Computed values

argutite (germanium dioxide), N-on-O substitution adjacent to an O monovacancy (N(O)–V(O)), charge +2, spin 1/2, about C2v symmetry, nucleus: Ge with 4 O at 1.76 to 1.88 Å and 1 N at 1.86 Å, 1.86 Å from the atom with the most spin, mean of 2 alike by DFT-HSE06 => quadrupole coupling eQVzz/h of ⁷³Ge 44.4 MHz, field-gradient asymmetry η 0.44, net spin on the atom (in its Voronoi cell) -0.011 electrons, net s spin on the atom (in its PAW sphere) -0.007 electrons, net p spin on the atom (in its PAW sphere) -0.012 electrons, net d spin on the atom (in its PAW sphere) 0.002 electrons